Simulation summary

BiMgSe2I (C2/m) by r2SCAN => ΔH_f -0.88 eV per atom
ordered MgTe0.75Se0.25 (P-43m) by derived from a search for surface states (r²SCAN+rVV10) => surface-to-bulk band gap ratio (semilocal DFT) 96 %
LuTa3O9 (P21/m) by r2SCAN => clamped-ion permittivity ε_∞ computed with the r2SCAN functional 4.91
Y7AlNb8O32 (P1) by r²SCANh => volume 12.1 Å³ per atom
TmFe2Al (Pmma), (0 0 1) face by r2SCAN => surface energy 1.19 J/m²
ordered MgTe0.75S0.25 (Pmm2) by the study of doping limits (r²SCAN+rVV10, against HSE06's band edges) => depth of the n-type pinning level below the bottom of the conduction band -0.47 eV, p-type doping limit relative to the valence band maximum 0.14 eV, larger of the doping-limit offsets E_C − E_lim(n) and E_lim(p) − E_V 0.14 eV
nickel germanate (Ni2GeO4) (Fd-3m) by r²SCANh => ΔH_f -1.70 eV per atom
BiSbS3 (Pnma) by r²SCAN+D4 => interlayer sliding barrier 7.21 meV/Å^2
Gd3CuO6 (Cmc21), (2 0 1) face by r²SCAN+U (remark: may be polar) => surface energy 1.10 J/m²
TiCoSi (Pnma), (210) surface by r2SCAN => surface energy 2.37 J/m²
LiBa15Sn8Te24 (P1) by HSEsol => ΔH_f -1.33 eV per atom
tantalum monoxide (TaO) (Pm-3m), (2 2 1) face by r2SCAN => surface energy 2.55 J/m²
Pr2PtZn (Fm-3m) by r2SCAN => volume 24.5 Å³ per atom
wurtzstannite copper cadmium germanium sulfide, (2 1 0) face by r2SCAN (remark: on (210), C next to Ge, H to Ge and S) => CH4 dissociation barrier starting from the gas-phase molecule at the r2SCAN level 1.69 eV, r2SCAN CH4* dissociation barrier 1.86 eV, r2SCAN TS energy for CH4 dissociation relative to the gas-phase molecule and clean surface 1.69 eV
NiAs-type cobalt monoantimonide by r²SCAN+rVV10 => ΔH_f -0.05 eV per atom [experimental value: formation enthalpy -41.8 kJ/mol (γ)]
Mg2CdTeSe2 (Cmc21) by DD-RSH-CAM with spin-orbit coupling => computed band gap 3.32 eV